Simulation summary

With LDA, we obtain for C₄H₆Cl₁₀Ge₄ [P-1, #2] (under uniaxial strain of +1% in the [010] direction) a calculated E_gap of 3.86 eV.
With rVV10+U, we obtain for Rb2UO4 [I4/mmm] an average volume per atom of 19.3 Å³/atom.
Calculations on Pb₄GaTaO₈ [Cmmm, #65] (pressure: 2 GPa) with HSE06 yield an average volume per atom of 14.1 Å³/atom.
Calculations on TaCu₂ [I4/mmm, #139] with optB88-vdW yield a heat of formation of 0.10 eV atom⁻¹.